Computed values

compound  system  method  remark  distance of the departing oxygen atom from the attacked indium atom [Å]  In(attacked)–S(molecule) distance [Å]  distance d(S–H) between the molecule's S and the H being transferred [Å]  distance between the leaving-group oxygen and the transferring hydrogen [Å]
amorphous InGaZnO4  reaction In-O + H2S → In-SH + H-O of one molecule with one In-O bond, at one 2.12 Å bond picked as typical, with the attacked In bonded to 5 O, and the leaving O to 4 In at angles of 90°, 99° and 117° to the bond, with the molecule beside it, before it reacts  r²SCAN+rVV10  a learned potential made the glass; other bonds change too  2.13  3.25  1.36  2.63